First-principles data

AgAsN₂ (I-42d) by r2SCAN -> crystal density 6.837 g/cm^3, mean distance to the closest neighbouring atom 1.942 angstrom, unit cell dimension a 5.073 angstrom, unit-cell parameter c 7.959 angstrom, mean As–neighbor distance (4 nearest neighbors) 1.799 angstrom
CaRuAs (P-6m2) by r2SCAN -> crystal density 5.625 g/cm^3, mean distance to the closest neighbouring atom 2.652 angstrom, unit cell dimension a 4.096 angstrom, unit-cell parameter c 4.391 angstrom, ⟨dNN⟩ (Ru site, 3-fold coordination) 2.365 angstrom
Mg₂RuInGa₂ (C2/m) by r2SCAN -> crystal density 6.226 g/cm^3, mean distance to the closest neighbouring atom 2.729 angstrom, unit cell dimension a 8.932 angstrom, unit cell dimension b 5.218 angstrom, unit-cell parameter c 5.412 angstrom, lattice parameter β (conventional cell) 121.3 °
Ag₂ZnZrTe₄ (I-4) by r2SCAN -> crystal density 5.677 g/cm^3, mean distance to the closest neighbouring atom 2.706 angstrom, unit cell dimension a 6.402 angstrom, unit-cell parameter c 12.60 angstrom, ⟨dNN⟩ (Zr site, 4-fold coordination) 2.767 angstrom